Calculations on a free-standing (111) slab of monoclinic (P21/c) HfO₂ with 5 cation layers (1 O per face in a 49 Å² surface unit cell, each replaced with 2 Cl) with r²SCAN+rVV10 (remark: not checked against measurements) yield a mean effective coordination number CN_eff for cation plane 1 from the top surface and its counterpart from the bottom surface of 5.9, a mean effective coordination number CN_eff for cation plane 2 from the top surface and its counterpart from the bottom surface of 6.7 and a mean effective coordination number CN_eff for cation plane 3 from the top surface and its counterpart from the bottom surface of 6.7. With r²SCAN+rVV10, we obtain for a free-standing (001) film of 6 cation layers cut from monoclinic (P21/c) ZrO2 (at +1.5% biaxial strain, bare) (remark: not checked against measurements) a mean effective coordination number CN_eff for cation plane 1 from the top surface and its counterpart from the bottom surface of 4.8, a mean effective coordination number CN_eff for cation plane 2 from the top surface and its counterpart from the bottom surface of 6.2 and a mean effective coordination number CN_eff for cation plane 3 from the top surface and its counterpart from the bottom surface of 6.5. With r²SCAN+rVV10, we obtain for a free-standing (110) film of 4 cation layers cut from rutile (P42/mnm) GeO2 (2×1 cell, with 5 H2O taken up on each face per 36 Å² cell) (remark: not checked against measurements) a mean effective coordination number CN_eff for cation plane 1 from the top surface and its counterpart from the bottom surface of 6.0 and a mean effective coordination number CN_eff for cation plane 2 from the top surface and its counterpart from the bottom surface of 6.0. Calculations on a free-standing (100) film of 6 cation layers cut from polar orthorhombic (Pca21) Hf0.5Zr0.5O2 (polar axis c, Hf and Zr in alternate planes, at -1.5% biaxial strain, bare) with r²SCAN+rVV10 (remark: not checked against measurements) yield an effective coordination number (ECoN) of cation layer 1 from the positive polar face of 4.9, an effective coordination number (ECoN) of cation layer 2 from the positive polar face of 6.2, an effective coordination number (ECoN) of cation layer 3 from the positive polar face of 6.6, an effective coordination number (ECoN) of cation layer 4 from the positive polar face of 6.6, an effective coordination number (ECoN) of cation layer 5 from the positive polar face of 6.2 and an effective coordination number (ECoN) of cation layer 6 from the positive polar face of 4.8. Calculations on a free-standing (110) film of 3 cation layers cut from zinc blende (F-43m) AlN (hkl relative to a 4.4 Å × 4.4 Å × 4.4 Å cell, unpassivated) with r²SCAN+rVV10 (remark: not checked against measurements) yield a mean effective coordination number CN_eff for cation plane 1 from the top surface and its counterpart from the bottom surface of 2.9 and a mean effective coordination number CN_eff for cation plane 2 from the top surface and its counterpart from the bottom surface of 4.0. With r²SCAN+rVV10, we obtain for an unsupported (0001) nanosheet of 4 cation layers taken from the wurtzite polymorph of ZnO (P6_3mc) (bare, faces named by its polarization as cut) (remark: not checked against measurements; the film left that phase as it relaxed, and what it became depends on the search) an effective coordination number (ECoN) of cation layer 1 from the positive polar face of 3.1, an effective coordination number (ECoN) of cation layer 2 from the positive polar face of 3.1, an effective coordination number (ECoN) of cation layer 3 from the positive polar face of 3.1 and an effective coordination number (ECoN) of cation layer 4 from the positive polar face of 3.1. With r²SCAN+rVV10, we obtain for a free-standing (110) film of 8 cation layers cut from zinc blende (F-43m) GaN (hkl relative to a 4.5 Å × 4.5 Å × 4.5 Å cell, unpassivated) (remark: not checked against measurements) a mean effective coordination number CN_eff for cation plane 1 from the top surface and its counterpart from the bottom surface of 3.0, a mean effective coordination number CN_eff for cation plane 2 from the top surface and its counterpart from the bottom surface of 4.0, a mean effective coordination number CN_eff for cation plane 3 from the top surface and its counterpart from the bottom surface of 4.0 and a mean effective coordination number CN_eff for cation plane 4 from the top surface and its counterpart from the bottom surface of 4.0. Calculations on a free-standing (11-20) film of 6 cation layers cut from α (corundum, R-3c) Al2O3 (indexed on a 4.8 × 4.8 × 13.0 Å cell, with 2 HCl taken up on each face per 36 Å² cell) with r²SCAN+rVV10 (remark: not checked against measurements) yield a mean effective coordination number CN_eff for cation plane 1 from the top surface and its counterpart from the bottom surface of 5.3, a mean effective coordination number CN_eff for cation plane 2 from the top surface and its counterpart from the bottom surface of 5.8 and a mean effective coordination number CN_eff for cation plane 3 from the top surface and its counterpart from the bottom surface of 5.8.